| Formula | Space group | Theory | Result |
|---|---|---|---|
| Tl3Tm3US8 | R-3m | r2SCAN+rVV10 | distance to the next valence band of its spin 0.02 eV |
| ScPt2ZnGa2 | P-3m1 | r²SCAN | permittivity at 633 nm (ε1) -3.9; permittivity at 633 nm (ε2) 13 |
| Sc₅Mg₄Zr | P4/mmm, #123 | r²SCAN | electrons per atom (filled shells, Sc 3d) 2.0; band centre from the Fermi level (filled shells, Sc 3d) -0.91 eV; electrons per atom (filled shells, Zr 4d) 3.3; band centre from the Fermi level (filled shells, Zr 4d) -1.03 eV |
| ZnGa₂Te₂S₂ | C2, #5 | r2SCAN+rVV10 | elastic constant (C44) 35.9 GPa; elastic constant (C55) 17.1 GPa; elastic constant (C66) 32.6 GPa; elastic constant (C15) -2.5 GPa; elastic constant (C25) -0.3 GPa; elastic constant (C35) 0.2 GPa |
| Cu₃Te₂ | P4̄2₁m, #113 | r²SCAN | states at the Fermi level 0.78 per eV per atom |
| BaEuAg2 | Pmn21 | r²SCAN | mean Bader charge (Ba) 1.09 e; mean Bader charge (Eu) 1.14 e; mean Bader charge (Ag) -1.12 e |
| V₃(PO₄)₄ | C2/c, #15 | r2SCAN+U+rVV10 | magnetisation 0.11 T |
| Cs₂KPb₂Cl₇ | I4/mmm, #139 | r2SCAN+rVV10 | electron density of states mass 0.97 m_e; effective density of conduction states at 300 K 2.4e+19 per cm³; distance to the next conduction band 0.00 eV; hole mass 0.43 m_e; hole density of states mass 0.89 m_e; effective density of valence states at 300 K 2.1e+19 per cm³ |